{"compound": "V_O near the a-HfO2/a-InGaZnO4 interface", "system": "site in the amorphous HfO2 film, 4.3 Å off interface 1, CN = 3 (Hf), electron chemical potential at the a-InGaZnO4 VBM, with respect to O2 molecules", "method": "HSE06", "remark": "one site in one model; a charge may be bound only by the small cell; not checked against measurements", "formation energy (charge 0) [eV]": 6.19}
{"compound": "gaseous pyridine", "method": "ωB97X-D3(BJ)", "zero-point energy [eV]": 2.439}
{"compound": "gas-phase reaction SiMe3(SiH3) → SiMe2(SiH3) + Me", "method": "r2SCAN-D4//PBE0-D3(BJ)", "bond dissociation enthalpy at 298 K [kJ/mol]": 339.6}
{"compound": "otherwise H-covered Si(111)", "system": "reaction B2H6(g) → BH3* + BH3(g) (dissociative adsorption) at two neighbouring top atoms (bare Si and bare Si), 1.15 nm² cell", "method": "RPBE//r2SCAN+rVV10", "remark": "r2SCAN+rVV10 missed its lab check on barriers; a lower path may exist; the products lie above the transition state; the saddle covers only part of the step", "activation barrier (from the adsorbed state) [eV]": 0.22, "transition-state energy (relative to the separated reactants) [eV]": 0.35, "overall barrier (largest rise from any state to a later one, desorption included) [eV]": 0.85}
{"compound": "gaseous IrMeF2", "system": "name: difluoro(methyl)iridium", "method": "ωB97M-V//ωB97X-D3(BJ)", "remark": "the singlet is spin-contaminated, so the true gap is probably about twice this", "electronic energy of the singlet relative to the triplet [eV]": 0.34}
{"compound": "GaAs(110)-supported Pt_2 cluster (bare support)", "system": "putative ground state, reactive adsorption included", "method": "rev-vdW-DF2", "remark": "the same calculation in r2SCAN+rVV10 missed its lab check; an atom lies within the surface; it reacts with the surface, and a lower structure may well be missing; the program warned about an electronic state", "binding energy per atom against free atoms (positive if bound) [eV]": 5.14}
{"compound": "SiH2F2 adsorbed on Si-terminated NbSi2(10-12)", "method": "optB88-vdW//rev-vdW-DF2", "remark": "the same calculation in rev-vdW-DF2 missed its lab check; some starts fell apart, so it may be short-lived", "adsorption energy (negative if bound) [eV]": -0.71, "formation energy (against HF(g), SiH4(g) and H2(g)) [eV]": -3.30}
{"compound": "gaseous GeH(NH2)2", "system": "name: diamidohydridogermanium", "method": "ωB97M-V//ωB97X-D3(BJ)", "change in the cation's energy on relaxing from the neutral's geometry [eV]": -1.22, "change in the anion's energy on relaxing from the neutral's geometry [eV]": -0.84}
{"compound": "amorphous InGaZnO4 of low density (5.24 g/cm³)", "system": "O atom (bonded to 1 Ga and 2 Zn; 3.37 Å from the defect) at interstitial H (charge -1; as a hydroxyl; nearest metals Ga at 2.5 Å, Ga at 2.7 Å, In at 2.7 Å, Ga at 3.3 Å and Zn at 3.3 Å)", "method": "HSE06 on r2SCAN geometries", "remark": "such values missed their lab check; a learned potential made the glass; metals trap two of the electrons, and in HSE06 such forms are almost never as stable as charge +1; includes a lasting rearrangement of the glass", "quadrupole coupling C_Q of ¹⁷O [MHz]": 5.35}
{"compound": "adsorbed SiH on the (0001) surface of ruthenium", "system": "lateral cell area: 1.02 nm²", "method": "RPBE//rev-vdW-DF2", "mean formation energy per adsorbate (14.7 per nm², against SiH4(g) and H2(g)) [eV]": -0.72, "mean formation energy per adsorbate (15.7 per nm², against SiH4(g) and H2(g)) [eV]": -0.58}
{"compound": "Ir–ligand bond breaking in Ir(CH3CH(CH2)CH3)(CO)3* to produce Ir(CO)3* + CH3CH(CH2)CH3* on the Al/Ir-terminated IrAl(110) slab", "method": "RPBE//rev-vdW-DF2", "remark": "this method puts whole depositions too far uphill", "reaction energy (each species adsorbed separately) [eV]": -0.34}
{"compound": "reaction cyclo[C(CHCH3)CHCHCHCH]* → cyclo[C(CHCH3)CCHCHCH]* + H* on Si-terminated NiSi2(111)", "method": "harmonic transition-state theory on rev-vdW-DF2", "remark": "this method missed its lab check on barriers", "log10 of the forward rate constant in s⁻¹ (200 °C)": -2.9, "log10 of the forward rate constant in s⁻¹ (300 °C)": -0.1, "log10 of the forward rate constant in s⁻¹ (400 °C)": 1.9, "log10 of the backward rate constant in s⁻¹ (300 °C, per site at unit coverages)": 4.0, "log10 of the reaction probability per collision from the gas (300 °C)": -0.4}